First-principles data

InTe, ultrathin sheet, fixed InSe cell by DFT-PBE → mean distance to the nearest neighbour 2.811 Å, height between the outermost atoms 5.891 Å, mean distance from the Te site to its 3 nearest neighbours 2.819 Å
ScSbTe3, sheet by DFT-PBEsol → mean distance to the nearest neighbour 2.914 Å, height between the outermost atoms 7.061 Å, lattice constant a 4.171 Å, mean distance from the Sc site to its 6 nearest neighbours 2.928 Å